Simulation summary

| Compound | Space group | System | Functional | Remark | Result |
|---|---|---|---|---|---|
| LaTaN2S | P4mm | - | PET-OMat-S (machine-learned potential) | - | formation energy -1.52 eV per atom |
| RaBaSe2 | R-3m | - | PET-MAD-S 1.6 (machine-learned potential) | - | volume 38.2 Å^3/atom |
| Cd3Zn5S5Se3 | P3m1 | - | r2SCAN0 | - | calculated smallest valence-to-conduction band gap at the same k-point 3.130 eV |
| MgAg2SnS4 | I-42m | fixed MgAg2SnSe4 cell | vdW-DF | - | calculated band gap 0.55 eV |
| GaB2P3 | P3m1 | (0001) in-plane biaxial strain of -1.6% | DFT-PBEsol | doubtful: the k-mesh, or the interpolation on it, may be too coarse | ⟨σ_∥⟩ (tension positive) -3.989 GPa |
| monoclinic hafnium molybdate | C2/c | - | HSE06+BSE | - | E_b^exc of the direct-exciton ground state 0.946 eV; photon energy of the first optically allowed exciton resonance 3.936 eV; n at 589 nm including e–h interaction 2.299 |
| Mg2SeTe | R-3m | - | LAK | - | hole effective mass m_h* harmonically averaged over directions 0.364 m_e |
| ScCu4Ga | F-43m | - | PET-OMAD-S (machine-learned potential) | - | volume 13.4 Å^3/atom |
| AgSeO3 | P21/m | (001) in-plane biaxial strain of +4.5% | DFT-HSE06 | - | lowest zone-centre optic mode frequency (negative when imaginary) -310.9 cm-1 |
| TiIr7 | Fm-3m | +1% biaxial strain in the (001) plane | GFN1-xTB (tight binding) | without LO-TO splitting | highest Γ-point phonon frequency 171 cm-1 |
| Cs2MoF5 | P4/mmm | +0.75% biaxial strain in the (001) plane | DFT-PBEsol | not the ground state | net magnetization 0.38 μB per atom |
| stannite Ag2CoSnS4 | - | (100) in-plane biaxial strain of +0.8% | DFT-PBEsol | - | highest zone-center phonon frequency of the computed cell 332.4 cm-1; largest on-site spin moment 1.920 μ_B; strain energy 0.441 meV/atom; ⟨σ_∥⟩ (tension positive) 0.404 GPa |